Simulation summary

DFT-r2SCAN run on Th2Fe2Co9Ni6 intermetallic in #166 finished: energy of formation = -0.17 eV per atom
r2SCAN+D3 run on magnesium hafnium sulfide (MgHfS3) in #148 finished: energy of formation = -1.74 eV per atom